compound & symmetry & method & mean atomic volume [Å3/atom] \\
\hline
SrAlInSnO$_{6}$ & R3, #146 & PET-OMat-S (machine-learned potential) & 14.9 \\